Computed values

crystal  symmetry  case  functional  remark  result
Ge2Ga2Te5  P-3m1  +3% equibiaxial strain in (0001)  DFT (PBEsol)  doubtful  density of states N(E) averaged over approximately EF ± 0.2 eV 0.406 states/eV per atom
PdPtF6  R-3  -  DFT (PBEsol)  -  density of states N(E) averaged over approximately EF ± 0.2 eV 1.198 states/eV per atom
Ba2ZrNbO6  P4/mmm  -  DFT (PBEsol)  -  density of states N(E) averaged over approximately EF ± 0.2 eV 0.214 states/eV per atom
CdB2CGe  Pmn2_1  -  DFT (PBE)  -  density of states N(E) averaged over approximately EF ± 0.2 eV 0.187 states/eV per atom
ordered W0.5Mo0.5N  P-3m1  +1% strain applied along the [0001] axis  revPBE  -  density of states N(E) averaged over approximately EF ± 0.2 eV 0.460 states/eV per atom; average band velocity magnitude at EF 7.160 10⁵ m/s
GeV3C3Sn  Pmm2  -  rSCAN  -  density of states N(E) averaged over approximately EF ± 0.2 eV 0.518 states/eV per atom
Cr3Si-type Nb3Si  -  -  DFT (PBE)  doubtful  density of states N(E) averaged over approximately EF ± 0.2 eV 1.295 states/eV per atom
CoNi2Cu2  R3m  P = 10 GPa  DFT (PBEsol)  -  density of states N(E) averaged over approximately EF ± 0.2 eV 0.914 states/eV per atom; degree of spin polarisation around EF -51.04 %; largest single-site spin moment (m_max) 1.560 Bohr magnetons
W2C  Pnnm  -  revTPSS  -  density of states N(E) averaged over approximately EF ± 0.2 eV 0.500 states/eV per atom; relative energy vs. the P-31m polymorph -13.11 meV atom⁻¹
VMoS4  -  sheet  DFT (PBEsol)  -  density of states N(E) averaged over approximately EF ± 0.2 eV 0.401 states/eV per atom; degree of spin polarisation around EF 15.06 %; largest single-site spin moment (m_max) 0.555 Bohr magnetons
Ag2CuSn  Pmn2_1  -  PBE+D3  -  density of states N(E) averaged over approximately EF ± 0.2 eV 0.275 states/eV per atom
W4BO  I-4m2  -  DFT (PBE)  -  density of states N(E) averaged over approximately EF ± 0.2 eV 0.434 states/eV per atom